Formula & Space group & Case & Method & Remark & Magnetization M [Bohr magnetons per atom] \\
\hline
Ni2CrGa3O8 & P1 & - & PBE+U & - & 0.00 \\
TiSi2C2Sn & Imm2 & - & DFT-PBEsol & - & 0.17 \\
Ir2MgMn5 & Amm2 & - & DFT-PBE & doubtful & 0.83 \\
Co2Cu3Al5 & P4/mmm & on the lattice of Pt2Cu3Al5 & DFT-PBE & - & 0.12 \\